[AFQMC on cohesion (against r2SCAN)] BeB2O4 (space group No. 11): ΔE_coh (AFQMC − DFT) = -0.09 eV/atom